Pb3CoZr5 in P63/mcm, hexagonal | r2SCAN | site moments (Co) 1.41 μB
VPuKCl6 in P-31c, trigonal | r2SCAN+U+rVV10 | site moments (Pu) 4.73 μB | site moments (V) 2.49 μB
BaFeSi4O10 in P4/nmm | r2SCAN+U | site moments (Fe) 3.44 μB
CrMnNi2 in I-4m2 | r2SCAN | site moments (Cr) -2.93 μB | site moments (Mn) 3.41 μB
PtNi3O6 in P21/c, monoclinic | r2SCAN+U | site moments (Pt) -0.19 μB
VLiTe2 in C2/m, monoclinic | r2SCAN | site moments (V) 2.14 μB | site moments (Te) -0.12 μB
Bi2Sc2Ca2S in I4/mmm, tetragonal | r2SCAN+rVV10 | site moments (Ca) 0.04 μB | site moments (Sc) 0.23 μB
PtRh4Ni4 in I4/mmm, tetragonal | r2SCAN | site moments (Ni) 0.99 μB | site moments (Rh) 0.94 μB | site moments (Pt) 0.47 μB
ScCuCsBr6 in P1, triclinic | r2SCAN+rVV10 | site moments (Cu) 0.49 μB
CmBr3·6H2O in P2/c, monoclinic | r2SCAN+rVV10 | site moments (Cm) 6.50 μB
MoNpTlO6 in P-31c, trigonal | r2SCAN+U | site moments (Np) 1.34 μB | site moments (Mo) 0.47 μB | site moments (O) -0.07 μB
ReLi4O5 in P-1, triclinic | r2SCAN | site moments (Re) 0.41 μB
ScCeRb2Se4 in P2/m, monoclinic | r2SCAN+rVV10 | site moments (Ce) 1.00 μB
TiV2Cr in P4/mmm | r2SCAN | site moments (Ti) 0.15 μB | site moments (V) 1.36 μB | site moments (Cr) -1.71 μB
MnNaK2F6 in I4/mmm, tetragonal | r2SCAN+U | site moments (Mn) 3.29 μB
Hg3NaRb4F12 in Im-3m, cubic | r2SCAN | site moments (Hg) 0.12 μB
PaLiCsCl6 in P-31c, trigonal | r2SCAN+rVV10 | site moments (Pa) 0.93 μB
PdCr4V5 in P4/mmm, tetragonal | r2SCAN | site moments (Pd) -0.11 μB
Rb3Cu2HgF9 in P-3m1 | r2SCAN | site moments (Cu) 0.76 μB
Y2EuSe3 in P-3m1, trigonal | r2SCAN+rVV10 | site moments (Eu) 6.83 μB
FeBiLaBaO6 in Cm, monoclinic | r2SCAN+U | site moments (Bi) -0.07 μB | site moments (Fe) 3.87 μB
CrCu3F8 in C2, monoclinic | r2SCAN+U | site moments (Cr) 2.38 μB
PuPbBa2O6 in Fm-3m, cubic | r2SCAN+U | site moments (Pu) 3.50 μB
Rh3MnV2 in Cmmm, orthorhombic | r2SCAN | site moments (V) -1.22 μB | site moments (Mn) 3.62 μB